Simulation summary

monoclinic CaMnF6 [#12] was studied in PET-OMat-S (machine-learned potential) (remark: without LO-TO splitting), where its ω_max(Γ) equals 598 1/cm.
Within MACE-MPA-0 (machine-learned potential), tetragonal Cs2MgI4 [#139] (remark: without LO-TO splitting) is found to have an ω_max(Γ) of 172 1/cm.
Within MEAM (force field), monoclinic CoNi2 [#15] (remark: without LO-TO splitting) is found to have an ω_max(Γ) of 311 1/cm.
tetragonal V4Ru4Ni5 [#87] was studied in DFT (PBEsol) (remark: without LO-TO splitting), where its ω_max(Γ) equals 283 1/cm.
monoclinic Sc2InGa2N5 [#12] was studied in DFT (PBEsol) (remark: without LO-TO splitting), where its ω_max(Γ) equals 605 1/cm.
Within PET-OMat-S (machine-learned potential), trigonal MgLaNi2Ga2 [#164] (remark: without LO-TO splitting) is found to have an ω_max(Γ) of 293 1/cm.
Within MACE-MPA-0 (machine-learned potential), trigonal Fe2Rh3Cu [#164] (remark: without LO-TO splitting) is found to have an ω_max(Γ) of 220 1/cm.
Within DFT (PBEsol), monoclinic PtSbAs [#14] (remark: without LO-TO splitting) is found to have an ω_max(Γ) of 249 1/cm.
monoclinic BaO4 [#15] was studied in SevenNet-0 (machine-learned potential) (remark: doubtful: it relaxed to a cell whose proportions differ from the given one's by over 8%; without LO-TO splitting), where its ω_max(Γ) equals 1092 1/cm.
Within DFT (PBEsol), LaCoAs2 [P4/nmm] (remark: without LO-TO splitting) is found to have an ω_max(Γ) of 273 1/cm.
Within MACE-MPA-0 (machine-learned potential), orthorhombic Ti3TaW4 [#35] (remark: without LO-TO splitting) is found to have an ω_max(Γ) of 222 1/cm.
Within DFT (PBEsol), trigonal HgGeSe [#156] (remark: without LO-TO splitting) is found to have an ω_max(Γ) of 186 1/cm.
Within SevenNet-l3i5 (machine-learned potential), tetragonal Ti3Ni5 [#123] (remark: without LO-TO splitting) is found to have an ω_max(Γ) of 291 1/cm.
Within DFT (PBEsol), tetragonal YRhNiB2C [#119] (remark: without LO-TO splitting) is found to have an ω_max(Γ) of 1267 1/cm.
Within rVV10, monoclinic Hf2ZrS4Se2 [#8] (remark: without LO-TO splitting) is found to have an ω_max(Γ) of 307 1/cm.
TiPtO4 [I41md] was studied in DFT (PBEsol) (remark: without LO-TO splitting), where its ω_max(Γ) equals 755 1/cm.